Simulation summary

monoclinic NaCa₂Al₂(PO₄)₂(OH)F₄·2H₂O [No. 11] by r2SCAN shifted to the HSE06 gap -> direct absorption edge (α = 1 μm⁻¹) 8.30 eV, theoretical E_onset − E_g 0.70 eV, direct absorption edge (α = 10 μm⁻¹) 9.16 eV, direct absorption coefficient at 589 nm 0.00 per μm, theoretical maximum power conversion efficiency of a 0.5 μm thick solar cell from direct absorption 0.0 %
triclinic O₁₂Y₄Zr₃ [No. 2] by r2SCAN shifted to the HSE06 gap -> direct absorption edge (α = 1 μm⁻¹) 5.93 eV, theoretical E_onset − E_g 0.07 eV, direct absorption edge (α = 10 μm⁻¹) 6.34 eV, direct absorption coefficient at 589 nm 0.00 per μm, theoretical maximum power conversion efficiency of a 0.5 μm thick solar cell from direct absorption 0.0 %
trigonal Br₂Co [No. 164] by r2SCAN+U+rVV10 shifted to the HSE06 gap -> direct absorption edge (α = 1 μm⁻¹) 3.87 eV, theoretical E_onset − E_g 0.33 eV, direct absorption edge (α = 10 μm⁻¹) 4.10 eV, direct absorption coefficient at 589 nm 0.00 per μm, theoretical maximum power conversion efficiency of a 0.5 μm thick solar cell from direct absorption 0.2 %
tetragonal N₄Na₂PV [No. 82] by r2SCAN shifted to the HSE06 gap -> direct absorption edge (α = 1 μm⁻¹) 3.19 eV, theoretical E_onset − E_g 0.06 eV, direct absorption edge (α = 10 μm⁻¹) 3.41 eV, direct absorption coefficient at 589 nm 0.00 per μm, theoretical maximum power conversion efficiency of a 0.5 μm thick solar cell from direct absorption 2.8 %
orthorhombic Ba₄SSe₃ [No. 65] by r2SCAN+rVV10 shifted to the HSE06 gap -> direct absorption edge (α = 1 μm⁻¹) 3.04 eV, theoretical E_onset − E_g 0.19 eV, direct absorption edge (α = 10 μm⁻¹) 3.30 eV, direct absorption coefficient at 589 nm 0.00 per μm, theoretical maximum power conversion efficiency of a 0.5 μm thick solar cell from direct absorption 4.0 %
rhombohedral K₂O₈PbZr₃ [No. 160] by r2SCAN shifted to the HSE06 gap -> direct absorption edge (α = 1 μm⁻¹) 5.11 eV, theoretical E_onset − E_g 0.33 eV, direct absorption edge (α = 10 μm⁻¹) 5.24 eV, direct absorption coefficient at 589 nm 0.00 per μm, theoretical maximum power conversion efficiency of a 0.5 μm thick solar cell from direct absorption 0.0 %
monoclinic BaC₂CaO₆ [No. 15] by r2SCAN shifted to the HSE06 gap -> direct absorption edge (α = 1 μm⁻¹) 7.34 eV, theoretical E_onset − E_g 0.59 eV, direct absorption edge (α = 10 μm⁻¹) 8.16 eV, direct absorption coefficient at 589 nm 0.00 per μm, theoretical maximum power conversion efficiency of a 0.5 μm thick solar cell from direct absorption 0.0 %
monoclinic BaCaGeO₄ [No. 11] by r2SCAN shifted to the HSE06 gap -> direct absorption edge (α = 1 μm⁻¹) 5.55 eV, theoretical E_onset − E_g 0.08 eV, direct absorption edge (α = 10 μm⁻¹) 6.69 eV, direct absorption coefficient at 589 nm 0.00 per μm, theoretical maximum power conversion efficiency of a 0.5 μm thick solar cell from direct absorption 0.0 %
tetragonal CsF₄RbSr [No. 107] by r2SCAN shifted to the HSE06 gap -> direct absorption edge (α = 1 μm⁻¹) 7.72 eV, theoretical E_onset − E_g 0.18 eV, direct absorption edge (α = 10 μm⁻¹) 9.11 eV, direct absorption coefficient at 589 nm 0.00 per μm, theoretical maximum power conversion efficiency of a 0.5 μm thick solar cell from direct absorption 0.0 %
tetragonal F₅FeTl₂ [No. 123] by r2SCAN+U shifted to the HSE06 gap -> direct absorption edge (α = 1 μm⁻¹) 4.38 eV, theoretical E_onset − E_g 0.26 eV, direct absorption edge (α = 10 μm⁻¹) 4.70 eV, direct absorption coefficient at 589 nm 0.00 per μm, theoretical maximum power conversion efficiency of a 0.5 μm thick solar cell from direct absorption 0.0 %
monoclinic CeLaRb₂Se₄ [No. 10] by r2SCAN+rVV10 shifted to the HSE06 gap -> direct absorption edge (α = 1 μm⁻¹) 3.53 eV, theoretical E_onset − E_g 0.51 eV, direct absorption edge (α = 10 μm⁻¹) 4.88 eV, direct absorption coefficient at 589 nm 0.00 per μm, theoretical maximum power conversion efficiency of a 0.5 μm thick solar cell from direct absorption 2.0 %
CsNaB2Cl8 [P-3] by r2SCAN+rVV10 shifted to the HSE06 gap -> direct absorption edge (α = 1 μm⁻¹) 7.61 eV, theoretical E_onset − E_g 0.13 eV, direct absorption edge (α = 10 μm⁻¹) 7.89 eV, direct absorption coefficient at 589 nm 0.00 per μm, theoretical maximum power conversion efficiency of a 0.5 μm thick solar cell from direct absorption 0.0 %
triclinic C₉H₁₄CdKN₃O₁₀ [No. 2] by r2SCAN+rVV10 shifted to the HSE06 gap -> direct absorption edge (α = 1 μm⁻¹) 6.41 eV, theoretical E_onset − E_g 0.12 eV, direct absorption edge (α = 10 μm⁻¹) 6.59 eV, direct absorption coefficient at 589 nm 0.00 per μm, theoretical maximum power conversion efficiency of a 0.5 μm thick solar cell from direct absorption 0.0 %
Na2CaPbBr6 [R3] by r2SCAN shifted to the HSE06 gap + spin-orbit coupling -> direct absorption edge (α = 1 μm⁻¹) 3.97 eV, theoretical E_onset − E_g 0.01 eV, direct absorption edge (α = 10 μm⁻¹) 3.97 eV, direct absorption coefficient at 589 nm 0.00 per μm, theoretical maximum power conversion efficiency of a 0.5 μm thick solar cell from direct absorption 0.0 %
monoclinic CH₄N₅Cl [No. 9] by r2SCAN+rVV10 shifted to the HSE06 gap -> direct absorption edge (α = 1 μm⁻¹) 5.09 eV, theoretical E_onset − E_g 0.09 eV, direct absorption edge (α = 10 μm⁻¹) 5.31 eV, direct absorption coefficient at 589 nm 0.00 per μm, theoretical maximum power conversion efficiency of a 0.5 μm thick solar cell from direct absorption 0.0 %
rhombohedral Cs₄F₁₂Mg₃Pb [No. 166] by r2SCAN shifted to the HSE06 gap + spin-orbit coupling -> direct absorption edge (α = 1 μm⁻¹) 6.31 eV, theoretical E_onset − E_g 0.37 eV, direct absorption edge (α = 10 μm⁻¹) 6.31 eV, direct absorption coefficient at 589 nm 0.00 per μm, theoretical maximum power conversion efficiency of a 0.5 μm thick solar cell from direct absorption 0.0 %